DFT results

We ran r2SCAN+rVV10 on Zr(SeO3)2 (space group P2_1) and found that its net moment is 0.00 μB per atom.